We ran HSE on the Ba–N complex (Ba(Hf)–N(O)) in baddeleyite-type HfO2 (charge +2, spin 1/2, on the O site with 3 Hf at a mean 2.08 Å, about C1 symmetry, nucleus: O with 3 Hf at 2.06 to 2.10 Å, 2.53 Å from the atom with the most spin) and found that its ¹⁷O isotropic hyperfine coupling constant is -6.15 MHz, its A_dip(¹⁷O) (A∥ = A_iso + 2A_dip) is -4.37 MHz, its nuclear quadrupole coupling constant of ¹⁷O is -1.15 MHz, its asymmetry parameter η is 0.58, its integrated spin magnetization in the atom's Voronoi volume is 0.024 electrons and its net s-electron spin within the atom's projector augmented-wave sphere is 0.001 electrons.

We ran r2SCAN+rVV10 on the band of the Si-O stretch of OH bonded to Si (mixed with the bend of OH bonded to Si; motion of the slab's own bonds; 6 modes per cell) at the reacting site before the step Mo(CO)6 → Mo(CO)5* + CO on Q³ α-cristobalite SiO2(101) surface (4.9 SiOH nm⁻²) (1.6 nm² per periodic cell) and found that its d_avg of the bonds involved in the stretching mode is 1.630 Å, its Cartesian IFC between the bonded atoms in the bond direction is 26.3 eV/Å² and its contribution of the assigned motion to the band is 55 %.